Compound	System	Theory	Remark	Isotropic ⁶⁹Ga hyperfine coupling [MHz]	Principal ⁶⁹Ga hyperfine value (smallest in size) [MHz]	Principal ⁶⁹Ga hyperfine value (middle in size) [MHz]	Principal ⁶⁹Ga hyperfine value (largest in size) [MHz]
amorphous In-Ga mixed oxide with a molar In-to-Ga ratio of 1:5	Ga atom (neighbours O at 1.83 and 1.85 Å; H at 1.58 Å; nearest metal In at 3.11 Å; 1.58 Å from the defect) at an O vacancy holding one H (charge 0; as H on metal; the missing O was bonded to 3 Ga; nearest metals Ga at 1.8 Å, Ga at 2.1 Å, Ga at 2.3 Å, Ga at 3.2 Å and Ga at 3.3 Å)	r²SCAN	not checked against measurements; a learned potential made the glass; it may ionize in a larger cell; this method's Ga and In couplings were 30 to 70% too small in two measured radicals; the isotropic part lacks core polarization; this form is never the stable one in HSE06	721	671	672	819
amorphous Ga-Zn mixed oxide with a molar Ga-to-Zn ratio of 1:1	Ga atom (neighbours O at 1.83, 1.86 and 1.97 Å; nearest metal Zn at 2.68 Å; 1.58 Å from the defect) with the most spin in its sphere at an O vacancy (charge +1; the missing O was bonded to 1 Ga and 2 Zn; nearest metals Ga at 1.6 Å, Zn at 1.8 Å, Zn at 2.3 Å, Ga at 3.1 Å and Ga at 3.5 Å)	HSE06 on r2SCAN geometries	not checked against measurements; a learned potential made the glass; this method's Ga and In couplings were 30 to 70% too small in two measured radicals; the isotropic part lacks core polarization; this form is never the stable one in HSE06	2112	2033	2033	2270
amorphous Ga2O3 (a-Ga2O3)	Ga atom (neighbours O at 1.82, 1.84, 1.84 and 1.87 Å; nearest metal Ga at 3.06 Å; 4.54 Å from the defect) at an O vacancy (charge +1; the missing O was bonded to 3 Ga; nearest metals Ga at 1.7 Å, Ga at 2.5 Å, Ga at 2.6 Å, Ga at 3.6 Å and Ga at 3.6 Å)	r²SCAN	not checked against measurements; a learned potential made the glass; this method's Ga and In couplings were 30 to 70% too small in two measured radicals; the isotropic part lacks core polarization; this form is never the stable one in HSE06	53.5	51.3	51.8	57.3
amorphous Ga-Zn mixed oxide with a molar Ga-to-Zn ratio of 1:5	Ga atom (neighbours O at 1.81, 1.84, 1.87 and 1.89 Å; nearest metal Zn at 2.84 Å; 4.74 Å from the defect) at an O vacancy (charge +1; the missing O was bonded to 1 Ga and 2 Zn; nearest metals Zn at 1.5 Å, Zn at 1.8 Å, Ga at 2.9 Å, Zn at 3.0 Å and Zn at 3.5 Å)	r²SCAN	not checked against measurements; a learned potential made the glass; it may ionize in a larger cell; this method's Ga and In couplings were 30 to 70% too small in two measured radicals; the isotropic part lacks core polarization; this form is never the stable one in HSE06	74.4	72.1	72.2	78.8
amorphous multicomponent oxide with In, Ga and Zn cations in a mole ratio of 1:2:1	Ga atom (neighbours O at 1.85, 1.85 and 1.86 Å; nearest metal Zn at 3.06 Å; 1.83 Å from the defect) with the most spin in its sphere at an O vacancy (charge +1; the missing O was bonded to 1 In, 2 Ga and 1 Zn; nearest metals Ga at 1.8 Å, In at 2.4 Å, Ga at 2.4 Å, Zn at 2.4 Å and Ga at 3.5 Å)	HSE06 on r2SCAN geometries	not checked against measurements; a learned potential made the glass; this method's Ga and In couplings were 30 to 70% too small in two measured radicals; the isotropic part lacks core polarization; this form is never the stable one in HSE06	2085	2012	2012	2232
amorphous Ga-Zn oxide (Ga:Zn = 5:1)	Ga atom (neighbours O at 1.86, 1.92, 1.92, 1.94 and 2.02 Å; nearest metal Ga at 2.82 Å; 4.04 Å from the defect) at interstitial H (charge 0; as H on metal; nearest metals Ga at 2.0 Å, Ga at 2.4 Å, Ga at 2.9 Å, Ga at 3.0 Å and Ga at 3.0 Å)	HSE06 on r2SCAN geometries	a learned potential made the glass; this method's Ga and In couplings were 30 to 70% too small in two measured radicals; the isotropic part lacks core polarization; this form is never the stable one in HSE06	18.1	15.8	16.1	22.3
amorphous InGaZnO4 (cooled at 3 K/ps)	Ga atom (neighbours O at 1.82, 1.85 and 1.90 Å; nearest metal Ga at 3.11 Å; 1.86 Å from the defect) with the most spin in its sphere at an O vacancy (charge +1; the missing O was bonded to 1 Ga and 3 Zn; nearest metals Ga at 1.9 Å, Zn at 2.1 Å, Zn at 2.8 Å, Zn at 3.1 Å and Ga at 3.3 Å)	LAK on r2SCAN geometries	not checked against measurements; a learned potential made the glass; it may ionize in a larger cell; the isotropic part lacks core polarization; this form is never the stable one in HSE06	2287	2210	2212	2439
amorphous In-Ga oxide (In:Ga = 1:2)	Ga atom (neighbours O at 1.79, 1.86, 1.86 and 1.89 Å; nearest metal Ga at 3.10 Å; 3.91 Å from the defect) at an O vacancy (charge +1; the missing O was bonded to 3 Ga; nearest metals Ga at 1.6 Å, Ga at 1.9 Å, Ga at 2.2 Å, In at 3.2 Å and Ga at 3.7 Å)	HSE06 on r2SCAN geometries	not checked against measurements; a learned potential made the glass; this method's Ga and In couplings were 30 to 70% too small in two measured radicals; the isotropic part lacks core polarization; this form is never the stable one in HSE06	72.1	69.1	69.3	78.0
amorphous multicomponent oxide with In, Ga and Zn cations in a mole ratio of 1:3:6	Ga atom (neighbours O at 1.82, 1.82 and 1.82 Å; nearest metal Zn at 2.97 Å; 1.83 Å from the defect) with the most spin in its sphere at an O vacancy (charge +1; the missing O was bonded to 1 Ga and 3 Zn; nearest metals Ga at 1.8 Å, Zn at 1.9 Å, Zn at 2.3 Å, Zn at 2.7 Å and Zn at 3.0 Å)	r²SCAN	not checked against measurements; a learned potential made the glass; this method's Ga and In couplings were 30 to 70% too small in two measured radicals; the isotropic part lacks core polarization; this form is never the stable one in HSE06	1060	1002	1004	1176
amorphous multicomponent oxide with In, Ga and Zn cations in a mole ratio of 2:1:1	Ga atom (neighbours O at 1.84, 1.86 and 1.95 Å; nearest metal Zn at 2.83 Å; 1.81 Å from the defect) with the most spin in its sphere at an O vacancy (charge +1; the missing O was bonded to 1 Ga and 2 Zn; nearest metals Ga at 1.8 Å, Zn at 2.0 Å, Zn at 2.8 Å, Zn at 3.0 Å and Zn at 3.3 Å)	HSE06 on r2SCAN geometries	not checked against measurements; a learned potential made the glass; this method's Ga and In couplings were 30 to 70% too small in two measured radicals; the isotropic part lacks core polarization; this form is never the stable one in HSE06	2304	2224	2225	2463
amorphous multicomponent oxide with In, Ga and Zn cations in a mole ratio of 1:4:1	Ga atom (neighbours O at 1.81, 1.81 and 1.87 Å; nearest metal Ga at 3.14 Å; 1.75 Å from the defect) with the most spin in its sphere at an O vacancy (charge +1; the missing O was bonded to 3 Ga; nearest metals Ga at 1.7 Å, Ga at 2.1 Å, Ga at 2.4 Å, Ga at 3.4 Å and In at 3.6 Å)	LAK on r2SCAN geometries	not checked against measurements; a learned potential made the glass; the isotropic part lacks core polarization; this form is never the stable one in HSE06	1028	972	973	1138
amorphous Ga-Zn mixed oxide with a molar Ga-to-Zn ratio of 1:2	Ga atom (neighbours O at 1.85, 1.86 and 1.87 Å; nearest metal Zn at 2.56 Å; 2.63 Å from the defect) with the most spin in its sphere at an O vacancy holding one H (charge 0; as H on metal; the missing O was bonded to 1 Ga and 2 Zn; nearest metals Zn at 1.4 Å, Zn at 2.0 Å, Ga at 2.6 Å, Ga at 3.2 Å and Zn at 3.5 Å)	r²SCAN	not checked against measurements; a learned potential made the glass; this method's Ga and In couplings were 30 to 70% too small in two measured radicals; the isotropic part lacks core polarization; this form is never the stable one in HSE06	1374	1307	1313	1503
amorphous In-Ga-Zn oxide (In:Ga:Zn = 1:3:2)	Ga atom (neighbours O at 1.83, 1.85 and 1.86 Å; nearest metal Ga at 3.02 Å; 1.81 Å from the defect) at an O vacancy (charge +1; the missing O was bonded to 2 Ga and 1 Zn; nearest metals Ga at 1.8 Å, Ga at 1.9 Å, Zn at 2.7 Å, Ga at 3.5 Å and Zn at 3.6 Å)	LAK on r2SCAN geometries	not checked against measurements; a learned potential made the glass; the isotropic part lacks core polarization; this form is never the stable one in HSE06	798	743	745	908
amorphous In-Ga mixed oxide with a molar In-to-Ga ratio of 2:1	Ga atom (neighbours O at 1.81, 1.86 and 1.87 Å; nearest metal Ga at 3.12 Å; 1.83 Å from the defect) with the most spin in its sphere at an O vacancy (charge +1; the missing O was bonded to 2 In and 1 Ga; nearest metals Ga at 1.8 Å, In at 2.2 Å, In at 2.6 Å, In at 3.2 Å and In at 3.4 Å)	r²SCAN	not checked against measurements; a learned potential made the glass; it may ionize in a larger cell; this method's Ga and In couplings were 30 to 70% too small in two measured radicals; the isotropic part lacks core polarization; this form is never the stable one in HSE06	1338	1280	1284	1449
amorphous Ga-Zn mixed oxide with a molar Ga-to-Zn ratio of 2:1	Ga atom (neighbours O at 1.82, 1.84 and 1.85 Å; nearest metal Ga at 2.75 Å; 1.92 Å from the defect) with the most spin in its sphere at an O vacancy holding one H (charge 0; as H on metal; the missing O was bonded to 3 Ga; nearest metals Ga at 1.6 Å, Ga at 1.9 Å, Ga at 2.1 Å, Ga at 3.6 Å and Ga at 3.6 Å)	LAK on r2SCAN geometries	not checked against measurements; a learned potential made the glass; the isotropic part lacks core polarization; this form is never the stable one in HSE06	1372	1305	1307	1504